DFT results

compound, case, theory, remark, bond length Ti-H [Å], shortest bond length Ti-Si [Å], longest bond length Ti-Si [Å]
pristine C54 TiSi2(001), "surface Ti atom (bonded to H and 8 Si; level with the adsorbate-free surface's top heavy atom) beside intact adsorbed SiHMe3, coverage 0.64 × 10¹⁴ cm⁻²", r2SCAN+rVV10, "the thin slab distorts; the surface is metastable, as it has a lower form; at best metastable, as a reacted form is lower", 1.93, 2.53, 2.88